{"formula": "α-quartz SiO2", "sg": "P3221", "case": "As on Si's site next to a vacancy of O, charge 0, spin 1/2, about C1 symmetry, nucleus: As with 3 O at 1.77 to 1.78 Å, part of the defect, 2.93 Å from the atom with the most spin", "xc": "PBEsol on HSE06 geometries", "remark": "the isotropic part lacks core polarization; in a test radical the isotropic part was over 25% off the all-electron value", "isotropic ⁷⁵As hyperfine coupling a [MHz]": 1688, "axial ⁷⁵As hyperfine coupling b (A∥ = a + 2b) [MHz]": 33.4}
{"formula": "cubic GaAs", "case": "Ga vacancy, charge -1, spin 1, about C3v symmetry, nucleus: As with 3 Ga at 2.44 to 2.46 Å, with the most spin, mean of 3 alike", "xc": "r2SCAN on HSE06 geometries", "remark": "probably depends on the cell's size; the isotropic part lacks core polarization; in a test radical the isotropic part was over 25% off the all-electron value", "isotropic ⁷⁵As hyperfine coupling a [MHz]": 182, "axial ⁷⁵As hyperfine coupling b (A∥ = a + 2b) [MHz]": 52.4}